DFT results

formula; space group; case; method; remark; result
amorphous InGaZnO4 with a low mass density of 5.24 g cm⁻³; -; "O atom (bonded to 2 In, 1 Ga and 1 Zn; 3.75 Å from the defect) at an O vacancy (charge +2; the missing O was bonded to 2 Ga and 2 Zn; nearest metals Zn at 1.8 Å, Zn at 2.5 Å, Ga at 2.5 Å, Ga at 2.6 Å and Zn at 3.5 Å)"; r2SCAN meta-GGA; "such values missed their lab check; a learned potential made the glass; includes a lasting rearrangement of the glass"; "¹⁷O quadrupolar coupling constant C_Q -0.81 MHz; η (EFG) 0.64"
AlN; P6_3mc, no. 186; Si_Al at the (0001) I2 stacking fault, defect charge of +1; r2SCAN meta-GGA; -; "QTAIM charge of Si in the site adjacent to the fault plane 3.14 e; d_min(Si–X) at the site nearest the fault plane, X = any neighboring atom 1.78 Å; Bader charge of Si far from the fault 3.15 e; nearest-neighbor distance of Si far from the fault 1.778 Å"